Simulation summary

* sodium rhodium selenide (NaRhSe2) [P-3m1]: r²SCAN crystal density 5.77 g/cm^3, E_hull (compound itself excluded from the hull) -59 meV atom⁻¹, cohesive energy 3.75 eV/atom
* intermetallic MoFeCo4Ga2 [I4_1/amd]: r²SCAN crystal density 9.11 g/cm^3, E_hull (compound itself excluded from the hull) 21 meV atom⁻¹, cohesive energy 4.53 eV/atom, DOS at the Fermi level 0.30 per eV per atom
* Rb2S [P42/mnm]: r2SCAN+rVV10 crystal density 2.43 g/cm^3, cohesive energy 2.67 eV/atom; vs measured: Rb2S (Fm-3m): density = 2.912 g/cm³ (given as specific gravity), cohesive energy = 192 kcal/mol, or 2.78 eV per atom (298 K)
* RbAg2VS4 [I-42m]: r2SCAN+rVV10 crystal density 4.25 g/cm^3, E_hull (compound itself excluded from the hull) 29 meV atom⁻¹, cohesive energy 3.82 eV/atom